Calculated properties

At the r²SCAN level, Al on the Si site at the Si-terminated CoSi2(111)/Si-terminated 3C-SiC(111) coincidence interface (lowest-energy site, one solute atom per 1.10 nm², 9:13 surface unit cell match, twist angle 13.9°, SiC strain 1.5% and 1.5%) (remark: an idealized interface, with no sites tried inside the SiC) shows a nearest Co neighbour distance from the Al solute of 2.41 Å, a nearest Si neighbour distance from the Al solute of 2.61 Å, a net Bader charge of the Al solute of 2.21 e and a Voronoi volume of the Al solute of 13.9 Å^3.